{"compound": "initially bare monoclinic HfO2(-111), then modified (O replaced by 2 Cl: 0.8 per nm²)", "system": "recoil ejection of HfCl from the surface, kick along the outward normal to the group HfCl as a whole with ligands that it shared with its neighbours, which has 5 Hf-O, 1 Hf-Cl and 1 Cl-Hf bonds to the surface and whose Hf lies 1.77 Å below the highest atom, 1.31 nm² cell at 0 K", "method": "r2SCAN molecular dynamics", "remark": "not checked against measurements; may be off, as the trajectory didn't conserve energy well; it passes close to another atom; the threshold for a recoil of one of its atoms alone could be quite different", "threshold recoil energy for ejection of Hf as HfCl2O [eV]": 18.6}